DFT results

K2TaNbO6 in P4mm (+0.75% uniaxial strain along [100]) was studied in DFT (PBE), where its energy difference ΔE with respect to the unstrained lattice equals 0.687 meV per atom and its uniaxial stress (+ tensile, − compressive) equals 2.376 GPa.
Within WC, TiTaSi4 in C2/m (+1% biaxial strain in the (001) plane) is found to have an electronic DOS in a window of about ±0.4 eV centered on the Fermi energy of 0.415 states/eV per atom.
An ultrathin sheet of Bi2MnS4 (in-plane strain: -0.5%, biaxial) was studied in AM05, where its calculated band gap equals 0.85 eV.
Within DFT (PBE), PbHg2ZnTe4 in Pmm2 (+1% biaxial strain in the (001) plane, other dimensions held) is found to have an energy difference ΔE with respect to the unstrained lattice of 1.536 meV per atom and an average in-plane normal stress (+ tensile, − compressive) of 0.631 GPa.
Ga4Se3S in R3m was studied in DFT (r2SCAN), where its calculated band gap equals 1.38 eV.
Within revPBE, cubic H6Mg2Os in Fm-3m (biaxially strained by +3% in the (111) plane, cell otherwise fixed) is found to have a calculated direct gap E_g,dir of 3.308 eV.
tetragonal ordered CdSe0.5Te0.5 in P-4m2 was studied in DFT (r2SCAN), where its mean atomic volume equals 32.0 A^3/atom.
Within DFT (r2SCAN), trigonal Pb3STe2 in P-3m1 is found to have a C33 of 67.22 GPa, a C44 of 42.32 GPa, a Poisson's ratio ν_H in the Hill approximation of 0.256, a polycrystalline P-wave velocity of 3.236 km s⁻¹, an aggregate shear-wave velocity V_S of 1.853 km s⁻¹ and an elastic-constant Debye temperature T_D of 193.2 K.